Simulation summary

1. interstitial H in amorphous InGaZnO4, mean over samples: HSE06 + transition-state theory with r2SCAN prefactors (remark: a learned potential made the glass; the activation energy is too high, to judge by measurements) Arrhenius activation energy of the defect diffusivity (q = +1, 100–400 °C) 1.30 eV